First-principles data

We ran hybrid DFT (HSE06) on interstitial Pt in 4H-SiC in P63mc (4H polytype, charge +1, spin 1/2, about C1 symmetry, nucleus: Si with 3 C at 1.79 to 2.03 Å and 1 Pt at 2.14 Å, 2.95 Å from the atom with the most spin) (remark: the isotropic part lacks core polarization) and found that its weakest principal silicon-29 hyperfine coupling is -35.6 MHz, its middle principal silicon-29 HFC value by magnitude is -38.7 MHz and its ²⁹Si principal hyperfine coupling constant of largest magnitude is -46.1 MHz.